DFT results

With PBEsol on r²SCAN geometries, we obtain for an added cobalt atom in amorphous SiOₓ at x = 1.5 (charge state q = 0, arithmetic mean over cells) (remark: not checked against measurements; the glass is a bond-switching model; an electronic state is unsure) an energy barrier to migrate 10 Å from the most stable site of 2.00 eV.

With HSE06 on r²SCAN geometries, we obtain for an extra In atom in densified amorphous SiO2 (charge state q = +1, arithmetic mean over cells) (remark: not checked against measurements; the glass is a bond-switching model) an energy barrier to migrate 10 Å from the most stable site of 2.43 eV.

Calculations on Rh_i in amorphous Hf2Si2O5N2 (charge state q = +1, arithmetic mean over cells) with PBEsol on r²SCAN geometries (remark: not checked against measurements; a learned potential made the glass) yield an energy barrier to migrate 10 Å from the most stable site of 2.02 eV.

With PBEsol on r²SCAN geometries, we obtain for Au_i in amorphous HfSiO4 (charge state q = +1, arithmetic mean over cells) (remark: not checked against measurements; a learned potential made the glass; a lower path may be missing) an energy barrier to migrate 10 Å from the most stable site of 1.29 eV.

With PBEsol on r²SCAN geometries, we obtain for Mo_i in amorphous MgAl2O4 (charge state q = 0, arithmetic mean over cells) (remark: not checked against measurements; a learned potential made the glass; charge or spin leaves the guest in some cells; an electronic state is unsure; a lower path may be missing) an energy barrier to migrate 10 Å from the most stable site of 3.47 eV.

Calculations on an Al-atom interstitial in amorphous SiCN:H film material with hydrogen concentration of 21 at.% (charge state q = 0, arithmetic mean over cells) with HSE06 on r²SCAN geometries (remark: not checked against measurements; the glass is a bond-switching model; the guest binds to a flaw of the glass in some cells) yield an energy barrier to migrate 10 Å from the most stable site of 4.77 eV.

Calculations on Rh_i in amorphous TiO2 (charge state q = +1, arithmetic mean over cells) with r2SCAN meta-GGA (remark: not checked against measurements; a learned potential made the glass) yield an energy barrier to migrate 10 Å from the most stable site of 2.19 eV.

Calculations on one additional Rh atom in a low-density amorphous SiO2 network (charge state q = +1, arithmetic mean over cells) with r²SCAN+rVV10 on r²SCAN geometries (remark: not checked against measurements; the glass is a bond-switching model) yield an energy barrier to migrate 10 Å from the most stable site of 0.73 eV.

Calculations on an extra Rh atom in hydrogenated amorphous silicon carbonitride (SiCN:H) with 21% H (charge 0, mean over cells) with r2SCAN meta-GGA (remark: not checked against measurements; the glass is a bond-switching model; the guest binds to a flaw of the glass in some cells; a saddle is unconfirmed) yield an energy barrier to migrate 10 Å from the most stable site of 2.80 eV.

Calculations on an extra Au atom in amorphous La2O3 (charge +1, mean over cells) with r2SCAN meta-GGA (remark: not checked against measurements; a learned potential made the glass) yield an energy barrier to migrate 10 Å from the most stable site of 2.82 eV.

With HSE06 on r²SCAN geometries, we obtain for Ru_i in amorphous Y2O3 (charge state q = 0, arithmetic mean over cells) (remark: not checked against measurements; a learned potential made the glass; an electronic state is unsure; a lower path may be missing) an energy barrier to migrate 10 Å from the most stable site of 2.85 eV.

Calculations on Ag_i in amorphous Al2O3 (charge state q = +1, arithmetic mean over cells) with HSE06 on r²SCAN geometries (remark: not checked against measurements; a learned potential made the glass; a lower path may be missing; the glass settles at the lowest site, which raises the barrier) yield an energy barrier to migrate 10 Å from the most stable site of 2.47 eV.

With PBEsol on r²SCAN geometries, we obtain for interstitial Y in OH-containing a-SiO2 at one OH group per six Si (charge state q = +1, arithmetic mean over cells) (remark: not checked against measurements; the glass is a bond-switching model; a lower path may be missing; a saddle is unconfirmed) an energy barrier to migrate 10 Å from the most stable site of 3.70 eV.

With PBEsol on r²SCAN geometries, we obtain for Sn_i in amorphous TiO2 (charge state q = +4, arithmetic mean over cells) (remark: not checked against measurements; a learned potential made the glass; a lower path may be missing) an energy barrier to migrate 10 Å from the most stable site of 2.75 eV.

With DD-PBE0 on r²SCAN geometries, we obtain for an extra Be atom in organosilicate glass (SiCOH) with CH2 as a quarter of its bridges (charge 0, mean over cells) (remark: not checked against measurements; the glass is a bond-switching model; a lower path may be missing) an energy barrier to migrate 10 Å from the most stable site of 3.15 eV.

With HSE06 on r²SCAN geometries, we obtain for an extra Co atom in silicon-rich hydrogenated amorphous silicon nitride (SiN:H) with 13% H (charge 0, mean over cells) (remark: not checked against measurements; the glass is a bond-switching model; charge or spin leaves the guest in some cells; an electronic state is unsure; a lower path may be missing) an energy barrier to migrate 10 Å from the most stable site of 2.42 eV.

Calculations on an Ir-atom interstitial in amorphous SiCN:H film material with hydrogen concentration of 21 at.% (charge state q = +1, arithmetic mean over cells) with HSE06 on r²SCAN geometries (remark: not checked against measurements; the glass is a bond-switching model; a saddle is unconfirmed; the guest binds to a flaw of the glass in some cells; a lower path may be missing) yield an energy barrier to migrate 10 Å from the most stable site of 5.98 eV.

With HSE06 on r²SCAN geometries, we obtain for an extra Ti atom in amorphous AlN (charge +1, mean over cells) (remark: not checked against measurements; a learned potential made the glass; charge or spin leaves the guest in some cells; an electronic state is unsure; a lower path may be missing) an energy barrier to migrate 10 Å from the most stable site of 3.69 eV.

With r²SCAN+rVV10 on r²SCAN geometries, we obtain for Sn_i in amorphous Si2N2O (charge state q = 0, arithmetic mean over cells) (remark: not checked against measurements; a learned potential made the glass; the guest binds to a flaw of the glass in some cells; an electronic state is unsure) an energy barrier to migrate 10 Å from the most stable site of 4.46 eV.

Calculations on an added cobalt atom in amorphous silicon oxycarbide with 9% C and no H (charge state q = 0, arithmetic mean over cells) with PBEsol on r²SCAN geometries (remark: not checked against measurements; the glass is a bond-switching model; an electronic state is unsure) yield an energy barrier to migrate 10 Å from the most stable site of 2.36 eV.

With r²SCAN+rVV10 on r²SCAN geometries, we obtain for one excess Ti atom in amorphous Si-rich silicon nitride (SiN) hydrogenated to 13 at.% H (charge state q = 0, arithmetic mean over cells) (remark: not checked against measurements; the glass is a bond-switching model; an electronic state is unsure; a lower path may be missing) an energy barrier to migrate 10 Å from the most stable site of 3.35 eV.

Calculations on Ga_i in amorphous Ta2O5 (charge state q = +3, arithmetic mean over cells) with r2SCAN meta-GGA (remark: not checked against measurements; a learned potential made the glass) yield an energy barrier to migrate 10 Å from the most stable site of 2.21 eV.

Calculations on Ag_i in amorphous La2Si2O7 (charge state q = +1, arithmetic mean over cells) with PBEsol on r²SCAN geometries (remark: not checked against measurements; a learned potential made the glass) yield an energy barrier to migrate 10 Å from the most stable site of 1.63 eV.

Calculations on an extra Mo atom in organosilicate glass (SiCOH) with CH2 as a quarter of its bridges (charge 0, mean over cells) with r²SCAN+rVV10 on r²SCAN geometries (remark: not checked against measurements; the glass is a bond-switching model; a lower path may be missing) yield an energy barrier to migrate 10 Å from the most stable site of 2.48 eV.